First-principles data

## HgMoTe [Fmmm]
r²SCAN+rVV10 results
magnetic moment: 0.00 μB/atom

## Co3H [Immm]
r2SCAN results
density: 8.66 g/cm³
energy above competing phases: 91 meV/atom
cohesive energy: 4.04 eV/atom
states at Fermi level: 0.77 per eV per atom

## CdCs2Po4Sn [I-42m]
r²SCAN+rVV10 results
density: 6.75 g/cm³
energy above competing phases: -8 meV/atom
cohesive energy: 2.68 eV/atom

## Pb2NiOsO6 [P21/c]
r2SCAN results
volume: 12.3 Å³/atom